First-principles data

formula & space group & system & method & remark & result \\
\hline
amorphous Al2SiO5 & - & one He atom, at one cell's bottleneck, in a ring of 4 Al, 2 Si and 6 O atoms, centred 1.73 Å from the nearest atom of the undisturbed glass, closest contact He to O 2.11 Å, at the transition state & r²SCAN+rVV10 & a learned potential made the glass & helium partial charge from Bader analysis -0.04 e; largest shift in position of a host atom 0.39 Å; ΔE_strain of the amorphous host 0.25 eV \\
non-crystalline SiO2 & - & one He atom, site of lowest insertion energy in one supercell, nearest atom of the unperturbed glass 3.05 Å from its center, tightest contact He–O 3.06 Å, thermal motion neglected & r²SCAN+rVV10 & a learned potential made the glass & helium partial charge from Bader analysis -0.01 e; largest shift in position of a host atom 0.01 Å; ΔE_strain of the amorphous host 0.00 eV \\
non-crystalline GeS2 & - & one He atom, guest at the saddle point in one glass model's migration bottleneck, inside a ring with 9 Ge and 9 S members, centred 2.38 Å from the nearest atom before gas insertion, tightest contact He to S 2.76 Å & r²SCAN+rVV10 & a learned potential made the glass & helium partial charge from Bader analysis -0.03 e; largest shift in position of a host atom 0.39 Å; ΔE_strain of the amorphous host 0.11 eV \\
methylated silica glass (SiCOH) with equal numbers of methyl groups and Si atoms (simulation cell Si22C22O33H66) & - & one He atom, site of lowest insertion energy in one supercell, nearest atom of the unperturbed glass 2.4 Å from its center, tightest contact He–H 2.50 Å, thermal motion neglected & r²SCAN+rVV10 & the glass is a bond-switching model & helium partial charge from Bader analysis -0.01 e; largest shift in position of a host atom 0.11 Å; ΔE_strain of the amorphous host 0.00 eV \\
cubic Rh & #225 & He–vacancy complex, He coordinated by 12 Rh & r2SCAN & - & net Bader charge of helium -0.09 e; V_Bader(He) 5.1 Å^3 \\
fluorine-doped silicate glass (SiOF) with 7 at% F (Si36F8O68 supercell) & - & one He atom, guest at the saddle point in one glass model's migration bottleneck, inside a ring with 12 Si and 12 O members, centred 2.53 Å from the nearest atom before gas insertion, tightest contact He to O 2.60 Å & r²SCAN+rVV10 & the glass is a bond-switching model & helium partial charge from Bader analysis -0.01 e; largest shift in position of a host atom 0.15 Å; ΔE_strain of the amorphous host 0.01 eV \\
amorphous Al2O3 & - & one He atom, at one cell's lowest site, centred 2.59 Å from the nearest atom of the undisturbed glass, closest contact He to O 2.63 Å, at rest & r²SCAN+rVV10 & a learned potential made the glass & helium partial charge from Bader analysis -0.02 e; largest shift in position of a host atom 0.04 Å; ΔE_strain of the amorphous host 0.00 eV \\
amorphous SiBCN with 8% H (modelled as Si28B24N54C8H10) & - & one He atom, at one cell's bottleneck, in a ring of 5 Si, 2 B and 7 N atoms, centred 1.64 Å from the nearest atom of the undisturbed glass, closest contact He to H 1.75 Å, at the transition state & r²SCAN+rVV10 & the glass is a bond-switching model & helium partial charge from Bader analysis -0.03 e; largest shift in position of a host atom 0.15 Å; ΔE_strain of the amorphous host 0.02 eV \\